compound  symmetry  case  theory  result
SrY2Te8Se2  P-4m2  -  vdW-DF3-opt2  heat of formation -0.9 eV per atom
Zr4N3  P6_3/mmc  -  DFT (PBEsol)  volume per atom 14 Å³ per atom
KAcS2  P63/mmc  (0001) surface  r2SCAN+rVV10  surface formation energy 0.5 J m⁻²
Rh11VO18  P-3  -  r2SCAN+U  rigidity modulus 109 GPa; tensile modulus 285 GPa